First-principles data

compound & symmetry & system & theory & theoretical widest gap near the Fermi level [eV] & theoretical gap between filled and empty levels [eV] & experiment \\
\hline
S1 Se1 W1 & - & point defect V$_\text{S}^{0}$ in a sheet, calculated in a cell of 36 atoms & HSEsol & 1.879 & 1.879 & - \\
ordered In$_{0.5}$Ga$_{0.5}$P$_{0.5}$As$_{0.5}$ & R3m & point defect S$_\text{P}$, sublattice concentration 1/7 & DFT (LDA) & 0.270 & 0.000 & - \\
Ag3SbSe3 & R3c & Ge substituting for Sb, 1 in 4 & PBEsol+D3(BJ) & 0.486 & 0.000 & - \\
SiC & P3m1 & P substituting for Si (site 3 of 5), 1 in 20 & rSCAN & 2.044 & 0.000 & undoped SiC (α, P63mc): band gap = 3.03 eV \\